Q: What does scalar-relativistic PBE0 give for a free pair of neutral cobalt and lead atoms (lowest electronic state found, relative to the separate atoms) (remark: not checked against measurements; lacks spin-orbit coupling, which matters here)?
A: The interatomic potential energy U(r) at r = 1 Å is 189.6 eV, the interatomic potential energy U(r) at r = 1.1 Å is 122.1 eV, the interatomic potential energy U(r) at r = 1.2 Å is 78.79 eV, the interatomic potential energy U(r) at r = 1.3 Å is 50.94 eV, the interatomic potential energy U(r) at r = 1.4 Å is 32.94 eV and the interatomic potential energy U(r) at r = 1.5 Å is 21.06 eV.

Task: estimate the scalar-relativistic MP2 result for a free pair of neutral carbon and iodine atoms (lowest electronic state found, relative to the separate atoms) (remark: not checked against measurements).
Answer: interatomic potential energy U(r) at r = 1.8 Å -2.423 eV and interatomic potential energy U(r) at r = 2 Å -2.888 eV

Q: What does scalar-relativistic CCSD(T) give for a free pair of neutral scandium and palladium atoms (lowest electronic state found, relative to the separate atoms) (remark: not checked against measurements)?
A: The interatomic potential energy U(r) at r = 0.3 Å is 6637.2 eV, the interatomic potential energy U(r) at r = 0.35 Å is 4452.8 eV, the interatomic potential energy U(r) at r = 0.4 Å is 3111.7 eV, the interatomic potential energy U(r) at r = 0.45 Å is 2244.8 eV, the interatomic potential energy U(r) at r = 0.5 Å is 1658.9 eV and the interatomic potential energy U(r) at r = 0.6 Å is 956.5 eV.

Task: estimate the scalar-relativistic LDA result for a free pair of neutral zinc and tin atoms (lowest electronic state found, relative to the separate atoms) (remark: not checked against measurements).
Answer: interatomic potential energy U(r) at r = 1.3 Å 40.92 eV, interatomic potential energy U(r) at r = 1.4 Å 26.01 eV, interatomic potential energy U(r) at r = 1.5 Å 16.47 eV, interatomic potential energy U(r) at r = 1.6 Å 10.26 eV, interatomic potential energy U(r) at r = 1.8 Å 3.468 eV and interatomic potential energy U(r) at r = 2 Å 0.514 eV

Task: estimate the scalar-relativistic PBE0 result for a free pair of neutral antimony and tantalum atoms (lowest electronic state found, relative to the separate atoms) (remark: not checked against measurements; lacks spin-orbit coupling, which matters here).
Answer: interatomic potential energy U(r) at r = 1.8 Å 8.228 eV, interatomic potential energy U(r) at r = 2 Å 1.094 eV, interatomic potential energy U(r) at r = 2.2 Å -1.864 eV and interatomic potential energy U(r) at r = 2.4 Å -2.760 eV

Task: estimate the scalar-relativistic PBE0 result for a free pair of neutral carbon and rhenium atoms (lowest electronic state found, relative to the separate atoms) (remark: not checked against measurements; lacks spin-orbit coupling, which matters here).
Answer: interatomic potential energy U(r) at r = 1.4 Å -2.630 eV and interatomic potential energy U(r) at r = 1.5 Å -4.691 eV

Task: estimate the scalar-relativistic PBE0 result for a free pair of neutral indium and xenon atoms (lowest electronic state found, relative to the separate atoms) (remark: not checked against measurements).
Answer: interatomic potential energy U(r) at r = 2.4 Å 2.255 eV, interatomic potential energy U(r) at r = 2.6 Å 1.145 eV, interatomic potential energy U(r) at r = 2.8 Å 0.557 eV, interatomic potential energy U(r) at r = 3 Å 0.249 eV, interatomic potential energy U(r) at r = 3.25 Å 0.069 eV and interatomic potential energy U(r) at r = 3.5 Å -0.001 eV

Task: estimate the scalar-relativistic ωB97M-V result for a free pair of neutral technetium and tungsten atoms (lowest electronic state found, relative to the separate atoms) (remark: not checked against measurements).
Answer: interatomic potential energy U(r) at r = 0.8 Å 626.0 eV, interatomic potential energy U(r) at r = 0.9 Å 366.3 eV and interatomic potential energy U(r) at r = 1 Å 215.7 eV

Q: What does scalar-relativistic r2SCAN give for a free pair of neutral silver and thallium atoms (lowest electronic state found, relative to the separate atoms) (remark: not checked against measurements; lacks spin-orbit coupling, which matters here)?
A: The interatomic potential energy U(r) at r = 1.2 Å is 136.1 eV, the interatomic potential energy U(r) at r = 1.3 Å is 89.52 eV, the interatomic potential energy U(r) at r = 1.4 Å is 58.59 eV, the interatomic potential energy U(r) at r = 1.5 Å is 37.80 eV, the interatomic potential energy U(r) at r = 1.6 Å is 24.21 eV and the interatomic potential energy U(r) at r = 1.8 Å is 8.957 eV.

Task: estimate the scalar-relativistic MP2 result for a free pair of neutral boron and oxygen atoms (lowest electronic state found, relative to the separate atoms) (remark: not checked against measurements).
Answer: interatomic potential energy U(r) at r = 0.6 Å 67.25 eV, interatomic potential energy U(r) at r = 0.7 Å 30.40 eV, interatomic potential energy U(r) at r = 0.8 Å 10.09 eV, interatomic potential energy U(r) at r = 0.9 Å -0.672 eV and interatomic potential energy U(r) at r = 1 Å -6.022 eV

Task: estimate the scalar-relativistic LDA result for a free pair of neutral phosphorus and rhenium atoms (lowest electronic state found, relative to the separate atoms) (remark: not checked against measurements).
Answer: interatomic potential energy U(r) at r = 0.25 Å 10408.2 eV, interatomic potential energy U(r) at r = 0.3 Å 6630.4 eV, interatomic potential energy U(r) at r = 0.35 Å 4437.9 eV, interatomic potential energy U(r) at r = 0.4 Å 3079.9 eV, interatomic potential energy U(r) at r = 0.45 Å 2179.4 eV and interatomic potential energy U(r) at r = 0.5 Å 1565.8 eV

Task: estimate the scalar-relativistic LDA result for a free pair of neutral carbon and hafnium atoms (lowest electronic state found, relative to the separate atoms) (remark: not checked against measurements; lacks spin-orbit coupling, which matters here).
Answer: interatomic potential energy U(r) at r = 0.8 Å 117.1 eV, interatomic potential energy U(r) at r = 0.9 Å 66.50 eV, interatomic potential energy U(r) at r = 1 Å 37.20 eV, interatomic potential energy U(r) at r = 1.1 Å 19.41 eV, interatomic potential energy U(r) at r = 1.2 Å 8.921 eV and interatomic potential energy U(r) at r = 1.3 Å 2.566 eV

Task: estimate the scalar-relativistic CCSD(T) result for a free pair of neutral calcium and tantalum atoms (lowest electronic state found, relative to the separate atoms) (remark: not checked against measurements).
Answer: interatomic potential energy U(r) at r = 0.4 Å 3816.9 eV, interatomic potential energy U(r) at r = 0.45 Å 2665.0 eV, interatomic potential energy U(r) at r = 0.5 Å 1905.3 eV, interatomic potential energy U(r) at r = 0.6 Å 1046.9 eV, interatomic potential energy U(r) at r = 0.7 Å 612.5 eV and interatomic potential energy U(r) at r = 0.8 Å 366.8 eV

Q: What does scalar-relativistic PBE0 give for a free pair of neutral bromine and lanthanum atoms (lowest electronic state found, relative to the separate atoms) (remark: not checked against measurements)?
A: The interatomic potential energy U(r) at r = 1.3 Å is 76.98 eV, the interatomic potential energy U(r) at r = 1.4 Å is 52.11 eV, the interatomic potential energy U(r) at r = 1.5 Å is 35.00 eV, the interatomic potential energy U(r) at r = 1.6 Å is 22.80 eV, the interatomic potential energy U(r) at r = 1.8 Å is 8.033 eV and the interatomic potential energy U(r) at r = 2 Å is 0.775 eV.

Task: estimate the scalar-relativistic r2SCAN result for an isolated pair of neutral O and Ag atoms (lowest electronic state found, relative to the separate atoms) (remark: not checked against measurements).
Answer: interatomic potential energy U(r) at r = 0.2 Å 7130.4 eV, interatomic potential energy U(r) at r = 0.25 Å 4423.6 eV, interatomic potential energy U(r) at r = 0.3 Å 2883.1 eV, interatomic potential energy U(r) at r = 0.35 Å 1973.3 eV, interatomic potential energy U(r) at r = 0.4 Å 1409.1 eV and interatomic potential energy U(r) at r = 0.45 Å 1032.4 eV

Task: estimate the scalar-relativistic CCSD(T) result for a free pair of neutral cobalt and krypton atoms (lowest electronic state found, relative to the separate atoms) (remark: not checked against measurements).
Answer: interatomic potential energy U(r) at r = 0.8 Å 300.1 eV, interatomic potential energy U(r) at r = 0.9 Å 176.6 eV, interatomic potential energy U(r) at r = 1 Å 108.5 eV, interatomic potential energy U(r) at r = 1.1 Å 68.78 eV, interatomic potential energy U(r) at r = 1.2 Å 44.41 eV and interatomic potential energy U(r) at r = 1.3 Å 29.00 eV

Task: estimate the scalar-relativistic r2SCAN result for an isolated pair of neutral Kr and Ba atoms (lowest electronic state found, relative to the separate atoms) (remark: not checked against measurements).
Answer: interatomic potential energy U(r) at r = 0.8 Å 600.4 eV, interatomic potential energy U(r) at r = 0.9 Å 386.2 eV, interatomic potential energy U(r) at r = 1 Å 260.9 eV, interatomic potential energy U(r) at r = 1.1 Å 182.1 eV, interatomic potential energy U(r) at r = 1.2 Å 129.0 eV and interatomic potential energy U(r) at r = 1.3 Å 92.15 eV

Task: estimate the scalar-relativistic MP2 result for an isolated pair of neutral B and Re atoms (lowest electronic state found, relative to the separate atoms) (remark: not checked against measurements).
Answer: interatomic potential energy U(r) at r = 0.2 Å 5995.1 eV, interatomic potential energy U(r) at r = 0.25 Å 3650.5 eV, interatomic potential energy U(r) at r = 0.3 Å 2384.2 eV, interatomic potential energy U(r) at r = 0.35 Å 1617.1 eV, interatomic potential energy U(r) at r = 0.4 Å 1123.2 eV and interatomic potential energy U(r) at r = 0.45 Å 798.7 eV

Q: What does scalar-relativistic CCSD(T) give for a free pair of neutral krypton and lanthanum atoms (lowest electronic state found, relative to the separate atoms) (remark: not checked against measurements; less sure, as one determinant describes the pair poorly)?
A: The interatomic potential energy U(r) at r = 2.2 Å is 4.421 eV.

Q: What does scalar-relativistic PBE0 give for a free pair of neutral boron and neon atoms (lowest electronic state found, relative to the separate atoms) (remark: not checked against measurements)?
A: The interatomic potential energy U(r) at r = 0.6 Å is 87.23 eV, the interatomic potential energy U(r) at r = 0.7 Å is 48.60 eV, the interatomic potential energy U(r) at r = 0.8 Å is 27.75 eV, the interatomic potential energy U(r) at r = 0.9 Å is 16.40 eV, the interatomic potential energy U(r) at r = 1 Å is 10.13 eV and the interatomic potential energy U(r) at r = 1.1 Å is 6.589 eV.

Task: estimate the scalar-relativistic ωB97M-V result for a free pair of neutral technetium and barium atoms (lowest electronic state found, relative to the separate atoms) (remark: not checked against measurements).
Answer: interatomic potential energy U(r) at r = 0.8 Å 657.1 eV, interatomic potential energy U(r) at r = 0.9 Å 417.5 eV, interatomic potential energy U(r) at r = 1 Å 268.2 eV, interatomic potential energy U(r) at r = 1.1 Å 171.1 eV, interatomic potential energy U(r) at r = 1.2 Å 109.9 eV and interatomic potential energy U(r) at r = 1.3 Å 70.37 eV

Q: What does scalar-relativistic PBE0 give for a free pair of neutral potassium and antimony atoms (lowest electronic state found, relative to the separate atoms) (remark: not checked against measurements)?
A: The interatomic potential energy U(r) at r = 0.25 Å is 10029.0 eV, the interatomic potential energy U(r) at r = 0.3 Å is 6628.5 eV, the interatomic potential energy U(r) at r = 0.35 Å is 4472.9 eV, the interatomic potential energy U(r) at r = 0.4 Å is 3143.4 eV, the interatomic potential energy U(r) at r = 0.45 Å is 2285.9 eV and the interatomic potential energy U(r) at r = 0.5 Å is 1713.6 eV.

Task: estimate the scalar-relativistic LDA result for a free pair of neutral aluminum and nickel atoms (lowest electronic state found, relative to the separate atoms) (remark: not checked against measurements).
Answer: interatomic potential energy U(r) at r = 0.2 Å 6952.4 eV, interatomic potential energy U(r) at r = 0.25 Å 4429.7 eV, interatomic potential energy U(r) at r = 0.3 Å 2892.5 eV, interatomic potential energy U(r) at r = 0.35 Å 1949.2 eV, interatomic potential energy U(r) at r = 0.4 Å 1358.6 eV and interatomic potential energy U(r) at r = 0.45 Å 972.5 eV

Q: What does scalar-relativistic CCSD(T) give for an isolated pair of neutral Ge and Sb atoms (lowest electronic state found, relative to the separate atoms) (remark: not checked against measurements)?
A: The interatomic potential energy U(r) at r = 0.8 Å is 482.4 eV, the interatomic potential energy U(r) at r = 0.9 Å is 293.5 eV, the interatomic potential energy U(r) at r = 1 Å is 180.0 eV, the interatomic potential energy U(r) at r = 1.1 Å is 112.7 eV, the interatomic potential energy U(r) at r = 1.2 Å is 71.88 eV and the interatomic potential energy U(r) at r = 1.3 Å is 46.33 eV.